{"compound": "R8 Si(101̄1)", "space_group": "R3̄, #148", "system": "slab thickness 5.8 Å, H-passivated", "method": "LDA", "remark": "doubtful: it includes the strain energy of another functional's geometry", "γ (relative to bulk and molecular H₂) [J m-2]": -0.052}